hafnium zirconium nitride (HfZrN2) (Pmmn, orthorhombic), neutral vacancy on the Zr sublattice, 32-atom cell, from the pure elements; vdW-DF2 (remark: doubtful: it includes the strain energy of another functional's geometry); defect formation energy 2.36 eV